First-principles data

* bilayer of WSSe (Se-W-S from the bottom) on MoSSe (S-Mo-Se from the bottom) in AbA CbC stacking, atomic planes listed from the bottom, A/B/C for anions, layers strained to share one in-plane unit cell: HSE06-D3(BJ) on r2SCAN+rVV10 geometries (remark: not checked against measurements; sensitive to the layer spacing, which this method didn't relax) energy relative to AbA BaB stacking 41.33 meV per unit cell